* interstitial O near the interface of HfO$_2$/SiO$_2$ on Si(110), 1.1 Å into the amorphous SiO2 from interface 1, the upper (110) face of Si against SiO2, bonded to 2 Si at charge 0, bonded to 2 Si at charge -2, Fermi level at the VBM of Si, against O2 molecules: r2SCAN meta-GGA (remark: one site in one model; the defect moves or rebonds away from this site; not checked against measurements) defect formation energy in charge state 0 -4.22 eV
* aqueous cleavage of the In-O bond of In(OH)2(H2O)-OZn(OH)(H2O)2 (a cluster model of an oxide of In, Ga, Zn or Sn, such as IGZO or ITO) by H2O2 (keeping its O-O bond), 3 further explicit waters, etchant at 1 mol/L, a path on which the metal first binds the new group: ωB97M-V/C-PCM//B3LYP-D4 (remark: this method missed its lab check; the metal has fewer neighbors than in many solids, so may react far more easily than its film; the metal may hold too few waters; ωB97M-V's barriers on metals are below measured ones; forms with a further bridge, which can be much lower, were left out) largest free energy barrier at 25 °C measured from the reactants or any preceding minimum 27.7 kJ/mol, log10 of the Eyring rate constant per bond (s⁻¹) at 25 °C and 1 M etchant 7.9
* free-standing rock-salt (Fm-3m) ZnO(100) slab with 8 cation layers, 2×2 cell, with 2 HF taken up on each face per 36 Å² cell: PBEsol on r2SCAN+rVV10 geometries (remark: not checked against measurements) γ$_{surf}$ (mean of both faces, relative to the crystal and free HF at 0 K) -0.39 J/m2, energy relative to bulk wurtzite (P63mc) and isolated HF at 0 K 171.7 meV per cation, energy of the crystal that it was cut from relative to the bulk wurtzite (P63mc) phase 226.5 meV per cation, E$_{ads}$ per HF on the clean slab (negative if exothermic) -1.272 eV
* reaction AlH(CH3)2* → Al(CH3)2* + H* on Al-terminated γ-TiAl(110) precovered with 3.7 CH3CH(CH3)O per nm², 1.37 nm² cell: harmonic transition-state theory on rev-vdW-DF2 (remark: this method missed its lab check on clean surfaces' barriers; the layer rearranges into a higher form than its reference, and a lower one may exist; the search may have missed a lower arrangement of the layer; the barrier may be far too high, as the top wasn't joined to the reactant; no saddle, as the path falls straight to the products; further bonds break past the saddle) log10 of the backward rate constant in site⁻¹ s⁻¹ at 300 °C and unit coverages 0.1